{"formula": "reaction Si3H8* → SiH3SiH2* + SiH3* on Si-terminated IrSi(011) (axes b < a < c) precovered with 7.6 Si per nm²", "case": "1.57 nm² cell", "xc": "optB88-vdW//rev-vdW-DF2", "remark": "not checked against measurements", "surface reaction energy ΔE, each adsorbate in its own cell [eV]": -1.11}
{"formula": "reaction Ti(N(CH3)2)2Cl2* + SiCl3* → Ti(N(CH3)2)2Cl* + SiCl4* on Si/Ti-terminated C54-TiSi2(131) (axes a < b < c)", "xc": "rev-vdW-DF2", "remark": "this method puts whole depositions too far uphill", "surface reaction energy ΔE, each adsorbate in its own cell [eV]": 1.63}
{"formula": "the reaction CF2C(O)CHC(CF3)O* → CF3C(O)CHC(CF)O* + F* on Al/Cu-terminated η2-CuAl(001) (axes b < c < a)", "xc": "optB88-vdW//rev-vdW-DF2", "remark": "not checked against measurements", "surface reaction energy ΔE, each adsorbate in its own cell [eV]": -1.96}
{"formula": "cleavage of Al(CH3O)Cl* into Al(CH3O)* + Cl* on a D0₂₃ ZrAl3(110) slab terminated by Al", "xc": "r²SCAN+rVV10//rev-vdW-DF2", "remark": "this method puts whole depositions too far uphill", "surface reaction energy ΔE, each adsorbate in its own cell [eV]": 0.50}